## rhombohedral Nb2CSb (R-3m, No. 166), Ge_Sb, 1 in every 13 substituted
PET-MAD-S 1.6 (machine-learned potential) results
ΔE_sub: -0.2 eV

## Hf2Zr7 (P-62m), Nb substituting for Hf, 1 in 6
PET-OMat-S (machine-learned potential) results
ΔE_sub: 0.3 eV

## cubic RhSbSe (P2_13, No. 198), Sn_Sb, 1 in every 16 substituted
PET-OMAD-S (machine-learned potential) results
ΔE_sub: 0.2 eV

## 4H-tin disulfide, I_S (site 2 of 2), 1 in every 16 substituted
r²SCAN+D3(BJ) results
ΔE_sub: 0.7 eV